Calculated properties

compound & symmetry & system & method & remark & result \\
\hline
Sc2S2Se & #71 & +4.5% shear strain between [001] and [100] & SCAN+rVV10 & - & computed min. direct gap 1.898 eV \\
Y3O4At & P4/mmm & - & PET-MAD-S 1.6 (machine-learned potential) & without LO-TO splitting & top zone-centre optical mode 563 cm⁻¹ \\
Ga7AlTe2Se6 & #156 & at 6 GPa & PET-MAD-S 1.6+D3(BJ) (machine-learned potential) & - & V/N 22.7 Å3/atom \\
C3H5N3O8 & #36 & at 8 GPa & r²SCAN+D3(BJ) & - & min. optical phonon freq. at Γ (imag. as negative) 41.50 cm⁻¹ \\
Mo2IrCo5 & #38 & +0.75% shear strain between [010] and [100] & GGA-PBEsol & - & DOS within ~0.2 eV of EF 0.843 states/eV per atom; spin polarization P close to the Fermi level 4.51 %; maximum spin magnetic moment on a single atom 0.552 μB; strain energy 0.266 meV atom⁻¹; τ_shear 0.983 GPa \\
Pd2S3 & R-3 & - & HSE06 & doubtful: it includes the strain energy of another functional's geometry & heat of formation -0.18 eV atom⁻¹ \\
GaAl2As3 & #156 & +3.6% biaxial strain in the (0001) plane & GGA-PBEsol & - & reciprocal of the direction-averaged inverse hole effective mass 0.138 m_0; average in-plane stress (tensile positive) 5.010 GPa \\
Ca3HfZrO7 & #107 & - & WC & - & effective mass of electrons 0.52 m_0 \\
IrAg6 & I4/mmm & - & r²SCAN & - & DOS within ~0.2 eV of EF 0.550 states/eV per atom \\
Ca2Cu3PdGe2P2 & C2 & +2.4% biaxial strain in the (001) plane, other dimensions held & r²SCAN & - & average nearest-neighbor distance 2.566 Å; minimum first-shell coordination distance d_min of Cu 2.412 Å; maximum first-shell Cu–neighbour separation r_max 2.500 Å \\
LiHfCoGe & #216 & on the lattice of LiHfIrGe & HSE06 & - & computed energy band gap 1.58 eV \\
CsNa2P & #225 & - & PBEsol+D3 & - & computed energy band gap 0.92 eV \\